[r²SCAN] V2ZnAl (space group P4/mmm): average Bader charge of V = 0.41 e, average Bader charge of Zn = -0.59 e, average Bader charge of Al = -0.22 e
[r²SCAN] Sc3InS (space group Pnma): average Bader charge of Sc = 1.34 e, average Bader charge of In = -2.20 e, average Bader charge of S = -1.82 e
[r²SCAN] Sc4Pt3Al16 (space group P4/mmm): average Bader charge of Sc = 1.37 e, average Bader charge of Pt = -4.34 e, average Bader charge of Al = 0.47 e
[r²SCAN] Rh4Zn3Sn (space group P4/mmm): average Bader charge of Rh = -0.57 e, average Bader charge of Zn = 0.48 e, average Bader charge of Sn = 0.82 e
[r²SCAN] Tl3BiSc2S6 (space group C2/m): average Bader charge of Tl = 0.62 e, average Bader charge of Bi = 1.38 e, average Bader charge of Sc = 1.88 e, average Bader charge of S = -1.17 e
[r2SCAN+rVV10] K4PbSi2Se6 (space group C2): average Bader charge of K = 0.80 e, average Bader charge of Pb = 0.98 e, average Bader charge of Si = 1.66 e, average Bader charge of Se = -1.25 e
[r2SCAN+rVV10] CaBi (space group C2/m): average Bader charge of Ca = 1.36 e, average Bader charge of Bi = -1.36 e
[r2SCAN+rVV10] Cs2ZrTe3 (space group Cmcm): average Bader charge of Cs = 0.78 e, average Bader charge of Zr = 1.75 e, average Bader charge of Te = -1.11 e
[r²SCAN] BaSr15Ca4 (space group P4/mmm): average Bader charge of Ba = 0.43 e, average Bader charge of Sr = 0.32 e, average Bader charge of Ca = -1.30 e
[r²SCAN] KSmP2S6 (space group P2_1): average Bader charge of K = 0.85 e, average Bader charge of Sm = 1.99 e, average Bader charge of P = 1.40 e, average Bader charge of S = -0.94 e
[r2SCAN+rVV10] Yb3SbBr3 (space group Pm-3m): average Bader charge of Yb = 1.45 e, average Bader charge of Sb = -1.87 e, average Bader charge of Br = -0.83 e
[r²SCAN] PdAu5Zn2 (space group Pbam): average Bader charge of Pd = -0.12 e, average Bader charge of Au = -0.25 e, average Bader charge of Zn = 0.68 e